At the HSE level, ZnCaSi [P6₃/mmc] shows an atomic volume of 21.4 A^3/atom.

At the HLE16 level, KSrHgSb [F-43m] (remark: doubtful) shows a CBM effective mass of 0.29 m0.

At the r²SCAN level, Ir₂MoZr₃ [Cmmm] (on the lattice of Ti3MoIr2) shows a N(E) within ~0.2 eV of EF of 0.415 states/eV per atom.

According to GGA-PBEsol, Bi₃GaAl₂Rb₃H₃ [R3] (+3% uniaxial strain along [1-100], other dimensions held) (remark: without LO-TO splitting) has a highest Γ-point phonon frequency of 1543 cm⁻¹.

According to HSE, AlCoRuTa [P4mm] has a N(E) within ~0.2 eV of EF of 0.330 states/eV per atom and an average band velocity magnitude at EF of 4.420 10⁵ m/s.

At the HSE level, AgLaOSe [P4/nmm] shows a ΔHf of -2.19 eV per atom.

According to HSE, InAl3P3Bi [P3m1] has an incompressibility of 70 GPa.

At the LMBJ level, Na₂KRbSeS [Imm2] shows a CBM effective mass of 0.40 m0.

At the r²SCAN level, In4AsSb3 [Pmm2] (+1% biaxial strain in the (001) plane) shows an atomic volume of 33.8 A^3/atom.

At the HSEsol level, MgAs₂ [P2₁/m] shows a N(E) within ~0.2 eV of EF of 0.141 states/eV per atom.

At the PBEsol+SOC level, Mn₂SrSb₂ [P3̄m1] (remark: not the ground state) shows a N(E) within ~0.2 eV of EF of 1.187 states/eV per atom, a largest local magnetic moment (spin contribution) of 3.182 Bohr magnetons and a maximum on-site orbital magnetic moment (absolute value) of 0.041 Bohr magnetons.

According to vdW-DF2, Sr3PbO4 [Amm2] (remark: without LO-TO splitting) has a highest Γ-point phonon frequency of 280 cm⁻¹.

According to TM, half-Heusler CoMnTe has a ΔHf of -0.13 eV per atom.

According to HSE12s, Ga₃Co₄Ge [P4/mmm] (+1% uniaxial strain along [110]) has a calculated band gap Eg of 0.00 eV.

At the DFT-LDA level, CdKP [P6̄m2] shows a ΔHf of -0.38 eV per atom.

At the GGA-PBEsol level, Zn₄Cd₂S₃Se₃ [P3m1] (remark: without LO-TO splitting) shows a highest Γ-point phonon frequency of 321 cm⁻¹.

At the SCAN+rVV10 level, B2 CuY shows an atomic volume of 20.3 A^3/atom.

Measurements on Sc2Si2O7 (C2/m) find a refractive index of 1.756 (thortveitite, single crystal, at 589 nm, least principal value). According to G0W0+BSE, thortveitite (Sc₂Si₂O₇) [C2/m] has an electron–hole binding energy of the lowest direct excitonic state of 1.167 eV, a lowest dipole-allowed exciton energy of 6.681 eV and a refractive index at 589 nm including excitonic effects of 1.844.

At the r²SCAN level, Cu₃Rh [P6̄m2] shows a ρph(300 K) in the ab plane of 7.705 uOhm cm, a c-axis electron-phonon resistivity at room temperature of 10.04 uOhm cm, a total EPC strength λ of 0.373 and an average distance an electron travels between collisions at room temperature of 10.47 nm.

According to rVV10, Sn3MgO4 [Amm2] has a lowest Γ-point phonon frequency excluding acoustic modes (imaginary reported as negative) of 74.04 cm⁻¹.

At the PET-OMAD-S+D3(BJ) (machine-learned potential) level, Ga₂Cd₂S₅ [P3̄m1] shows a lowest Γ-point phonon frequency excluding acoustic modes (imaginary reported as negative) of 38.04 cm⁻¹.

According to GGA-PBEsol, Al₃PtZr₃Ge₂ [P6̄2m] has a lowest Γ-point phonon frequency excluding acoustic modes (imaginary reported as negative) of 59.18 cm⁻¹, a ρph(300 K) in the ab plane of 158.1 uOhm cm, a c-axis electron-phonon resistivity at room temperature of 317.3 uOhm cm, a total EPC strength λ of 1.062 and an average distance an electron travels between collisions at room temperature of 1.619 nm.

At the HSE level, WNb₅ [Cmmm] shows a ΔHf of -0.01 eV per atom.

According to HISS, Ag5H4F [R-3m] (on the lattice of Na5H4F) has a calculated minimum direct band gap of 1.792 eV.

According to WC, ordered MgTe₀.₇₅Se₀.₂₅ [P6₃mc] (remark: doubtful: it includes the strain energy of another functional's geometry) has an energy of mixing ΔE_mix (reference states: MgTe and MgSe, both in space group P63mc) of 7.005 meV per atom.

According to TPSS, MoGeSi [I4mm] has an atomic volume of 14.1 A^3/atom.

According to HSE, Al₃InP₂SbAs [Cm] has an average nearest-neighbor distance around Sb (CN = 4) of 2.627 Å and an average nearest-neighbor distance around As (CN = 4) of 2.516 Å.

At the PBEsol+DMFT level, CoLuC [P4₂/mmc] shows a largest screened d-shell local moment in the paramagnetic phase of 0.600 Bohr magnetons, a highest instantaneous on-site magnetic moment of the d electrons of 1.535 Bohr magnetons and a quasiparticle mass renormalization of 2.115.

According to HSE, RuLu₂LiO₆ [P2₁/c] has an atomic volume of 11.0 A^3/atom.

According to rSCAN, Mg₃STe₂ [P3̄m1] (-1% biaxial strain in the (10-10) plane) has a calculated minimum direct band gap of 1.850 eV.

At the HSE level, CuLu₂La [P4mm] shows an atomic volume of 27.7 A^3/atom.

According to EAM (force field), Al₅CuTa₂ [P4/mmm] has an elastic stiffness coefficient c11 of 151.7 GPa, an elastic stiffness coefficient c12 of 166.6 GPa, an elastic stiffness coefficient c13 of 96.01 GPa, an elastic stiffness coefficient c33 of 123.7 GPa and an elastic stiffness coefficient c44 of 37.91 GPa.